Computed values

ZrIr2 on SiGe(100); r2SCAN with HSE06 band edges (remark: this method failed its lab check); Schottky barrier height for electrons: 0.50 eV; Schottky barrier height for holes: 0.54 eV
HfW2(110)/Cu2SiSe3(010) stack; r2SCAN+rVV10 with HSE06 band edges (remark: this method failed a lab check: a barrier's change between two metals on one substrate); Schottky barrier height for electrons: 0.49 eV; Schottky barrier height for holes: 0.92 eV
Pm-3m ScAl3(110) on R-3m SmSI(0001); r2SCAN+rVV10 with HSE06 band edges (remark: this method failed a lab check: a barrier's change between two metals on one substrate; 4f levels left out); Schottky barrier height for electrons: 0.40 eV; Schottky barrier height for holes: 2.78 eV
VAu2 on Ge(110); r2SCAN with HSE06 band edges (remark: this method failed its lab check); Schottky barrier height for electrons: 0.65 eV; Schottky barrier height for holes: 0.00 eV
Ir(110)/InGaN2(100) [wurtzite (11-20)] stack; r2SCAN+rVV10 with HSE06 band edges (remark: this method failed a lab check: a barrier's change between two metals on one substrate); Schottky barrier height for electrons: 0.12 eV; Schottky barrier height for holes: 1.47 eV
Ru(0001)/K2PdCl4(001) stack; r2SCAN+rVV10 with HSE06 band edges (remark: this method failed a lab check: a barrier's change between two metals on one substrate); Schottky barrier height for electrons: 1.90 eV; Schottky barrier height for holes: 1.15 eV
Pm-3m Fe4N(110) on P3121 Te(10-10); r2SCAN+rVV10 with HSE06 band edges (remark: this method failed a lab check: a barrier's change between two metals on one substrate); Schottky barrier height for electrons: 0.43 eV; Schottky barrier height for holes: -0.02 eV
CoGa3(001)/PbZrO3(001) stack; r2SCAN+rVV10 with HSE06 band edges (remark: this method failed a lab check: a barrier's change between two metals on one substrate); Schottky barrier height for electrons: 1.05 eV; Schottky barrier height for holes: 2.49 eV